| crystal | system | method | remark | result |
|---|---|---|---|---|
| bare TiN(100) | C atom (in C8H10O2Ru; bonded to 3 H and C; 3.3 Å above the adsorbate-free surface's top heavy atom) of the adsorbed product of the step Ru(dmbd)(CO)3 → Ru(dmbd)(CO)2* + CO* (dmbd = 2,3-dimethylbutadiene), coverage 0.86 per nm² | RPBE ΔSCF on r2SCAN+rVV10 geometries | not checked against measurements; the product may have lower forms | core-level C 1s binding-energy shift (relative to C bonded to 3 H and C in gaseous Ru(dmbd)(CO)3, after adding the adsorbate-free surface's work function) -2.87 eV |
| clean Mo(110) surface | C atom (in C5H4; bonded to H and 2 C, and to 2 Mo of the surface; one of 2 alike) of the adsorbed product of the step C5H5* → C5H4* + H* (earlier: Cp is adsorbed alone), coverage 0.89 per nm² | RPBE ΔSCF on r2SCAN+rVV10 geometries | not checked against measurements; the product may have lower forms | core-level C 1s binding-energy shift (relative to C bonded to H and 2 C in gaseous CpH, 1.35 and 1.46 Å from its heavy neighbours, after adding the adsorbate-free surface's work function) -1.15 eV |